DFT results

gas-phase dissociation MoO2(OMe)2 → MoO(OMe)2 + O; CCSD(T)//ωB97X-D3(BJ) (remark: not checked against measurements; some of this molecule's thresholds have a large triples correction; a ground state's spin is unsure); 0 K bond dissociation energy 6.60 eV
the reaction (Cp)* → CHCHCHCHCH* on Rh(111) precovered with 3.0 I per nm², 1.01 nm² cell; harmonic transition-state theory on optB88-vdW//rev-vdW-DF2 (remark: the same calculation in rev-vdW-DF2 missed its lab check on clean surfaces' barriers); base-10 logarithm of the forward reaction rate constant in s⁻¹ at 200 °C -0.4; base-10 logarithm of the forward reaction rate constant in s⁻¹ at 300 °C 2.0; base-10 logarithm of the forward reaction rate constant in s⁻¹ at 400 °C 3.7; log₁₀ of the backward rate constant kb (s⁻¹) at 300 °C 6.7
gas-phase dissociative attachment (e + RhCl2(OH) → OH⁻ + RhCl2); B2GP-PLYP-D3(BJ)//ωB97X-D3(BJ) (remark: not checked against measurements; a ground state's spin is unsure); reaction threshold energy from thermochemistry at 0 K 0.66 eV
first-order saddle point along the gas-phase silylation pathway from CoCl2 + SiH4 to Co(SiH3)Cl + HCl, quartet path; ωB97X-D3(BJ); magnitude of ν_imag 503 cm⁻¹; cobalt–hydrogen interatomic distance for the additional bond joining the reactants 1.91 Å; bond order (Mayer) of the additional Co···H bonding interaction between the reactants 0.16; Hirshfeld partial charge summed over the first reactant's atoms -0.02 e; sum of atomic spin populations over the first reactant 2.86
alpha-Ga2O3 (R-3c), P on Ga's site, neutral; GGA-PBEsol; P–O distance to the 3 nearest O neighbors 1.72 Å; radial force constant kr between P and each of its 3 nearest O neighbours 7.0 eV/Å²; distance from P to each of its 4th through 6th closest O neighbors 2.47 Å; k_stretch(P–O) for the 4th–6th nearest O 0.8 eV/Å²
CH4 adsorbed on bare θ-TaN(0001), ending in Ta, coverage 1.12 per nm², intact; r²SCAN+rVV10 (remark: the surface is metastable, as it has a lower form); shortest nonbonded H···Ta distance between adsorbate H and surface Ta 3.14 Å; largest change in carbon-hydrogen bond length on adsorption 0.004 Å
oxygen interstitial in an platinum(111)/amorphous HfO2/platinum(111) stack, 1.9 Å from the outermost electrode layer at interface 2, areal density 9.9×10¹³ cm⁻²; HSE (remark: one site in one model; includes a wider rearrangement of the stack; run without spin; only its sign was checked against measurements); shift in electron barrier height (positive if the EWF increases) 0.55 eV
gas-phase dissociative ionization e⁻ + HfCl4(NCMe) → HfCl3(NCMe)⁺ + Cl + 2 e⁻, NCMe: acetonitrile; ωB97M-V//ωB97X-D3(BJ) (remark: not checked against measurements); reaction threshold energy from thermochemistry at 0 K 10.57 eV